Simulation summary

ωB97M-V/C-PCM//B3LYP-D4 predicts that Si–N bond cleavage by aqueous HF2⁻ in the silicon nitride cluster model SiF3-NHSiH3 (microsolvated by 6 extra waters, 1 mol/L etchant, associative route) (remark: this method missed its lab check; rough, as its top isn't a saddle; ωB97M-V's Si-N barriers are far below those from measured etch rates) has a ΔG‡(25 °C, largest rise from reactants or any earlier minimum) of 42.7 kJ/mol and a common logarithm of the transition-state theory (TST) rate per bond per second in 1 molar etchant at 25 °C of 5.3. ωB97M-V/C-PCM//B3LYP-D4 gives the aqueous oxidation of the Si-H bond of Si(SiH3)3-H (a cluster model of silicon) by H2O2 (2 further explicit waters, etchant at 1 mol/L, multistep oxidation) (remark: this method missed its lab check) a ΔG‡(25 °C, largest rise from reactants or any earlier minimum) of 145.4 kJ/mol and a common logarithm of the transition-state theory (TST) rate per bond per second in 1 molar etchant at 25 °C of -12.7.